Compound  Space group  System  Functional  Remark  Result
ZrNbCN  P4/mmm  neutral C vacancy, 32-atom cell  DFT-PBE  -  density of states N(E) averaged over approximately E_F ± 0.4 eV 0.393 states/eV per atom
Sn2VTaS8  -  2D form  WC  -  density of states N(E) averaged over approximately E_F ± 0.4 eV 0.338 states/eV per atom; degree of spin polarisation around E_F 50.36 %; largest local spin magnetic moment μ_spin 1.129 Bohr magnetons
NiCoGe2  Pmc21  Li atom occupying a Co lattice site, 25% Li  DFT-PBE  -  density of states N(E) averaged over approximately E_F ± 0.4 eV 0.356 states/eV per atom
Sn5C3  P-43m  Ga substituting for Sn (4-fold site), 1 in 20  SCAN  doubtful  density of states N(E) averaged over approximately E_F ± 0.4 eV 0.285 states/eV per atom